Cl + SiH2I2 → HCl + SiHI2 (abstraction, gas phase) / ωB97M-V//ωB97X-D3(BJ) / reaction enthalpy at 298 K: -64.5 kJ/mol / Gibbs energy of reaction at 100 °C and 1 bar: -76.0 kJ/mol / Gibbs energy of reaction at 200 °C and 1 bar: -79.1 kJ/mol / Gibbs energy of reaction at 300 °C and 1 bar: -82.0 kJ/mol / Gibbs energy of reaction at 400 °C and 1 bar: -84.9 kJ/mol
gas-phase formation of YHCl2 and BH2Cl from YCl3 and BH3 via ligand exchange / CCSD(T)//ωB97X-D3(BJ) (remark: not checked against measurements) / reaction enthalpy at 298 K: 136.4 kJ/mol
the gas-phase reaction CH2CHC(O)CHCHCCH → CHCCHCHCO + CH2CH / ωB97M-V//PBE0-D3(BJ) (remark: not checked against measurements) / reaction enthalpy at 298 K: 360.6 kJ/mol
the gas-phase ligand exchange Al(CH3CH(CH3)O)(CH3)2 + Si2H6 → AlH(CH3CH(CH3)O)(CH3) + CH3SiH2SiH3 / r²SCAN-D4//ωB97X-D3(BJ) (remark: not checked against measurements) / reaction enthalpy at 298 K: 6.7 kJ/mol
gas-phase oxidative addition Rh(C2H4)Cp + CH3OH → RhH(C2H4)(CH3O)Cp / r²SCAN-D4//ωB97X-D3(BJ) (remark: the same calculation in ωB97M-V missed its lab check on transition metals' reaction enthalpies) / reaction enthalpy at 298 K: -61.0 kJ/mol
gas-phase reaction IrCp(CO)2 + H2 → IrH(CO)2 + CpH / r²SCAN-D4//PBE0-D3(BJ) (remark: not checked against measurements) / reaction enthalpy at 298 K: 201.2 kJ/mol
gas-phase reaction Al(CH3CH(CH3)O)Cl2 → AlHCl2 + CH3C(CH3)O / r²SCAN-D4//PBE0-D3(BJ) (remark: not checked against measurements) / reaction enthalpy at 298 K: 178.3 kJ/mol
gas-phase reaction ZnH(OtBu) → Zn + tBuOH / CCSD(T)//PBE0-D3(BJ) (remark: not checked against measurements) / reaction enthalpy at 298 K: 41.7 kJ/mol
gas-phase reaction SnMe3(NiPr2) → SnHMe3 + iPrN=CMe2 / PBE0-D3(BJ) (remark: not checked against measurements) / reaction enthalpy at 298 K: 66.0 kJ/mol / reaction entropy at 298 K and 1 bar: 186 J/(mol K)
gas-phase formation of MoCl3I and SiH2ClI from MoCl4 and SiH2I2 via ligand exchange / ωB97M-V//ωB97X-D3(BJ) (remark: not checked against measurements) / reaction enthalpy at 298 K: -19.6 kJ/mol / Gibbs energy of reaction at 100 °C and 1 bar: -24.7 kJ/mol / Gibbs energy of reaction at 200 °C and 1 bar: -26.0 kJ/mol / Gibbs energy of reaction at 300 °C and 1 bar: -27.3 kJ/mol / Gibbs energy of reaction at 400 °C and 1 bar: -28.5 kJ/mol
the gas-phase reaction HCOOH → COOH + H / CCSD(T)//PBE0-D3(BJ) (remark: not checked against measurements) / reaction enthalpy at 298 K: 411.0 kJ/mol
gas-phase reaction GaCl2(OiPr) → GaCl2(OH) + propene / CCSD(T)//PBE0-D3(BJ) (remark: not checked against measurements) / reaction enthalpy at 298 K: 58.9 kJ/mol